Computed values

PBE gives Co2OS (P-6m2) a volume of 10.5 A^3/atom.
r2SCAN predicts that lanthanum yttriate (P-3m1) ((10-10) plane strained biaxially by +1%) has a lowest optical phonon frequency at Γ (imaginary shown as negative) of 68.31 cm⁻¹.
PBE0 gives selenium disulphide (C2) (biaxially strained by +2% in the (010) plane, cell otherwise fixed) a computed band gap of 2.65 eV.
PET-MAD-S 1.6+D3(BJ) (machine-learned potential) predicts that BaS (P63/mmc) (started as wurtzite) has an energy relative to the rock-salt phase of 167.6 meV/atom.
MACE-MPA-0 (machine-learned potential) predicts that AlNO4 (I-4) has a volume of 11.3 A^3/atom.
SCAN predicts that Ir2Pd (I4/mmm) has a volume of 14.0 A^3/atom.
PET-OMAD-S (machine-learned potential) predicts that YAlBN3 (P3m1) has a lowest optical phonon frequency at Γ (imaginary shown as negative) of -152.2 cm⁻¹.
WC gives RbOs2O6 β-pyrochlore a density of states within about 0.4 eV of the Fermi energy of 0.602 states/eV per atom.